We ran HSE06 on a (10-10) film of Ca2MgRh3 (about 10 Å thick (on the ordered crystal's own axes), with La for the outermost Ca) and found that its near-Fermi-level density of states (DOS, window half-width ≈ 0.2 eV) is 0.429 states/eV per atom. When the (11-20) facet of NbTaC2 [#160] (4.6 Å film) is calculated with PBEsol, the calculated energy gap is 0.00 eV. When the (10-10) facet of Cd2Ca [#194] (5.1 Å film) is calculated with r²SCAN+SOC, the vacuum work function is 3.05 eV. We ran LDA on Li6AsP [#38] and found that its mean atomic volume is 14.5 Å³/atom.